DFT results

B3 AlAs, Cr atom occupying an Al lattice site, charge state -1, 4 unpaired electrons | DFT (PBEsol) (remark: from a small supercell, whose images affect the defect strongly; sensitive to a small gap between the defect's levels) | stretching force constant between Cr and As (the 4 nearest As): 5.9 eV/Å²